{"compound": "(Na, Ga) co-doped layered hexagonal ZnO with 4.17% Na and 4.17% Ga on the cation sites, layers held flat", "system": "stress-free, one quasi-random Zn44Na2Ga2O48 cell", "method": "DFT-r2SCAN", "remark": "not checked against measurements", "lattice constant a [Å]": 3.431, "lattice constant c [Å]": 4.456}
{"compound": "CaTiO3 in the perovskite structure with 1 Sr and 1 Hf substituting for Ca and Ti, respectively, per 8 f.u.", "system": "one quasi-random cell, stress-free, space group P1, pseudocubic axes a ≤ b ≤ c", "method": "DFT (LDA)", "remark": "not checked against measurements", "lattice constant a [Å]": 3.793, "lattice constant b [Å]": 3.805, "lattice constant c [Å]": 3.810, "volume per formula unit [Å³]": 54.98}
{"compound": "polar o-ZrO2 co-doped on the cation sublattice with Si (3.12%) and Ti (3.12%)", "system": "stress-free, one quasi-random Zr30SiTiO64 cell", "method": "DFT-HSE06", "remark": "not checked against measurements; the polar phase is strongly distorted", "lattice constant a [Å]": 5.289, "lattice constant b [Å]": 5.054, "lattice constant c [Å]": 5.069}
{"compound": "polar orthorhombic (Pca21) ZrO2 with Sr on 6.25% of the cation sites and Ta on 12.5% of the cation sites", "system": "stress-free, one quasi-random Zr26Ta4Sr2O64 cell", "method": "DFT-HSE06", "remark": "not checked against measurements", "lattice constant a [Å]": 5.290, "lattice constant b [Å]": 5.067, "lattice constant c [Å]": 5.120}
{"compound": "zinc blende AlN with Ga on 4.17% of the cation sites and La on 4.17% of the cation sites", "system": "stress-free, one quasi-random Al44Ga2La2N48 cell", "method": "DFT-PBEsol", "remark": "not checked against measurements", "lattice constant a [Å]": 4.429}
{"compound": "polar orthorhombic (Pca21) HfO2 with Sn on 6.25% of the cation sites", "system": "(001) film at 0% biaxial strain, one quasi-random Hf30Sn2O64 cell", "method": "DFT (LDA)", "remark": "not checked against measurements", "lattice constant a [Å]": 5.186, "lattice constant b [Å]": 4.977, "lattice constant c [Å]": 5.001}
{"compound": "(001) BaTiO3/BaZrO3 perovskite SL", "system": "1 and 1 cation planes in turn, stress-free, space group Pmc21, pseudocubic axes a ≤ b", "method": "DFT (LDA)", "remark": "not checked against measurements", "lattice constant a [Å]": 4.087, "lattice constant b [Å]": 4.087, "lattice constant c [Å]": 4.015, "volume per formula unit [Å³]": 67.06, "mean bond angle at the anions that join octahedra [degrees]": 170.7, "largest deviation of a cell angle from 90° [degrees]": 0.3}
{"compound": "layered hexagonal (held flat) GaN with Mg on 16.7% of the cation sites and Ti on 16.7% of the cation sites", "system": "clamped to the wurtzite phase's (0001) plane at -2% biaxial strain, one quasi-random Ga32Mg8Ti8N48 cell", "method": "DFT-PBEsol", "remark": "not checked against measurements", "lattice constant a [Å]": 3.168, "lattice constant c [Å]": 5.080}
{"compound": "rock-salt MgO with 2 Ga for Mg and 1 Mg vacancy in 16 formula units", "system": "lowest arrangement found, stress-free, space group I4/mmm, pseudocubic axes a ≤ b ≤ c", "method": "DFT-PBEsol", "remark": "not checked against measurements", "lattice constant a [Å]": 4.202, "lattice constant b [Å]": 4.202, "lattice constant c [Å]": 4.218, "volume per formula unit [Å³]": 18.62}
{"compound": "rutile TiO2 with 1 Mg_Ti and 1 V_O per 8-f.u. cell", "system": "lowest arrangement found, (110) film clamped to the lattice of RuO2, space group P1, the ideal rutile cell's axes a ≤ b", "method": "r2SCAN+rVV10", "remark": "not checked against measurements; for one orientation of the dopants; the film keeps a shear from its dopants' order", "lattice constant a [Å]": 4.503, "lattice constant b [Å]": 4.507, "lattice constant c [Å]": 3.106}
{"compound": "rock salt GaN with Li on 4.17% of the cation sites and Ta on 4.17% of the cation sites", "system": "stress-free, one quasi-random Ga44Li2Ta2N48 cell", "method": "DFT-PBEsol", "remark": "not checked against measurements", "lattice constant a [Å]": 4.236}
{"compound": "phosphorus-substituted Al0.75Sc0.25N in the layered hexagonal structure held planar, with 4.17% of anion sites occupied by P", "system": "stress-free, one quasi-random Al36Sc12P2N46 cell", "method": "r2SCAN+rVV10", "remark": "not checked against measurements", "lattice constant a [Å]": 3.418, "lattice constant c [Å]": 4.336}
{"compound": "(Zn, O)-codoped Al0.67Sc0.33N in the layered hexagonal structure (buckling fixed at zero, 4.17% cation and 4.17% anion substitution, respectively)", "system": "stress-free, one quasi-random Al30Sc16Zn2N46O2 cell", "method": "DFT-r2SCAN", "remark": "not checked against measurements", "lattice constant a [Å]": 3.432, "lattice constant c [Å]": 4.321}
{"compound": "In/Y co-doped zinc-blende AlN (4.17% In and 4.17% Y, as fractions of cation sites)", "system": "stress-free, one quasi-random Al44In2Y2N48 cell", "method": "DFT (LDA)", "remark": "not checked against measurements", "lattice constant a [Å]": 4.401}
{"compound": "KTaO3 perovskite", "system": "(110) film at 0% biaxial strain, space group Pm-3m, pseudocubic axes a ≤ b", "method": "r2SCAN+rVV10", "remark": "not checked against measurements", "lattice constant a [Å]": 3.982, "lattice constant b [Å]": 3.982, "lattice constant c [Å]": 3.982, "volume per formula unit [Å³]": 63.14, "mean bond angle at the anions that join octahedra [degrees]": 180.0}
{"compound": "In/Gd co-doped zinc-blende AlN (16.7% In and 16.7% Gd, as fractions of cation sites)", "system": "stress-free, one quasi-random Al32In8Gd8N48 cell", "method": "DFT (LDA)", "remark": "not checked against measurements", "lattice constant a [Å]": 4.583}
{"compound": "(Ca, Ti) co-doped layered hexagonal AlN with 8.33% Ca and 8.33% Ti on the cation sites, layers held flat", "system": "clamped to the wurtzite phase's (0001) plane at +2% biaxial strain, one quasi-random Al40Ca4Ti4N48 cell", "method": "DFT-r2SCAN", "remark": "not checked against measurements", "lattice constant a [Å]": 3.248, "lattice constant c [Å]": 4.387}
{"compound": "Sr/Ge co-doped zinc-blende GaN (4.17% Sr and 4.17% Ge, as fractions of cation sites)", "system": "stress-free, one quasi-random Ga44Sr2Ge2N48 cell", "method": "DFT (LDA)", "remark": "not checked against measurements", "lattice constant a [Å]": 4.495}
{"compound": "h-BN-like AlN with 8.33% Y substitution on the cation sublattice, layers constrained to be planar", "system": "clamped to the wurtzite phase's (0001) plane at +3% biaxial strain, one quasi-random Al44Y4N48 cell", "method": "r2SCAN+rVV10", "remark": "not checked against measurements", "lattice constant a [Å]": 3.261, "lattice constant c [Å]": 4.358}
{"compound": "Ge-substituted ZnO in the zinc blende structure, 4.17% of cation sites, charge-balanced by empty cation sites (4.17% of cation sites)", "system": "stress-free, one quasi-random Zn44Ge2O48 cell", "method": "DFT-r2SCAN", "remark": "not checked against measurements", "lattice constant a [Å]": 4.552}
{"compound": "zinc blende GaN with Li on 12.5% of the cation sites and Zr on 25% of the cation sites", "system": "stress-free, one quasi-random Ga30Zr12Li6N48 cell", "method": "r2SCAN+rVV10", "remark": "not checked against measurements", "lattice constant a [Å]": 4.628}
{"compound": "(Li, Al) co-doped layered hexagonal ZnO with 16.7% Li and 16.7% Al on the cation sites, layers held flat", "system": "stress-free, one quasi-random Zn32Li8Al8O48 cell", "method": "r2SCAN+rVV10", "remark": "not checked against measurements", "lattice constant a [Å]": 3.393, "lattice constant c [Å]": 4.277}
{"compound": "B1-phase AlN with Ca occupying 25% and Ge occupying 25% of cation sites", "system": "stress-free, one quasi-random Al24Ca12Ge12N48 cell", "method": "DFT (LDA)", "remark": "not checked against measurements", "lattice constant a [Å]": 4.310}
{"compound": "B3 (zinc blende) Al0.67Sc0.33N substitutionally doped with 8.33 cation% Ti and 8.33 anion% C", "system": "stress-free, one quasi-random Al28Sc16Ti4C4N44 cell", "method": "DFT-r2SCAN", "remark": "not checked against measurements", "lattice constant a [Å]": 4.570}
{"compound": "polar orthorhombic (space group No. 29) ZrO2 with Mg on 3.12% of cation sites, compensating V_O on 1.56% and uncompensated V_O on 1.56% of O sites", "system": "stress-free, one quasi-random Zr31MgO62 cell", "method": "DFT-HSE06", "remark": "not checked against measurements", "lattice constant a [Å]": 5.254, "lattice constant b [Å]": 5.053, "lattice constant c [Å]": 5.087}
{"compound": "Hf0.25Zr0.75O2:Ca (Pca2₁, 6.25% cation-site substitution, 3.12% of O sites vacant for charge balance)", "system": "stress-free, one quasi-random Zr23Hf7Ca2O62 cell", "method": "r2SCAN+rVV10", "remark": "not checked against measurements", "lattice constant a [Å]": 5.267, "lattice constant b [Å]": 5.055, "lattice constant c [Å]": 5.114}
{"compound": "(Be, Sn) co-doped layered hexagonal GaN with 4.17% Be and 4.17% Sn on the cation sites, layers held flat", "system": "stress-free, one quasi-random Ga44Be2Sn2N48 cell", "method": "r2SCAN+rVV10", "remark": "not checked against measurements", "lattice constant a [Å]": 3.292, "lattice constant c [Å]": 4.757}
{"compound": "rocksalt-structured ZnO with substitutional Ga (12.5% of cation sites) and charge-compensating cation vacancies (6.25% of cation sites)", "system": "stress-free, one quasi-random Zn39Ga6O48 cell", "method": "DFT-PBEsol", "lattice constant a [Å]": 4.252}
{"compound": "Ti/C co-substituted B1-AlN (Ti on 8.33% of cation sites, C on 8.33% of anion sites)", "system": "stress-free, one quasi-random Al44Ti4C4N44 cell", "method": "DFT-r2SCAN", "remark": "not checked against measurements", "lattice constant a [Å]": 4.077}
{"compound": "layered hexagonal (held flat) AlN with Zn on 16.7% of the cation sites and Ge on 16.7% of the cation sites", "system": "stress-free, one quasi-random Al32Zn8Ge8N48 cell", "method": "r2SCAN+rVV10", "remark": "not checked against measurements", "lattice constant a [Å]": 3.303, "lattice constant c [Å]": 4.304}
{"compound": "Li/P co-doped zinc-blende AlN (4.17% Li and 4.17% P, as fractions of cation sites)", "system": "stress-free, one quasi-random Al44Li2P2N48 cell", "method": "DFT-PBEsol", "remark": "not checked against measurements", "lattice constant a [Å]": 4.370}
{"compound": "Dy-doped rocksalt AlN with 25% of the cation sites substituted", "system": "stress-free, one quasi-random Al36Dy12N48 cell", "method": "r2SCAN+rVV10", "remark": "not checked against measurements", "lattice constant a [Å]": 4.354}